Simulation summary

[r2SCAN] Ti4SiN2S [P-6m2, No. 187]: real part of the dielectric function at 633 nm = -5.0, imaginary part of the dielectric constant at a wavelength of 633 nm = 22
[r2SCAN] Cs3NaPb2F9 [P-3m1]: real part of the dielectric function at 633 nm = 1.6, imaginary part of the dielectric constant at a wavelength of 633 nm = 0.42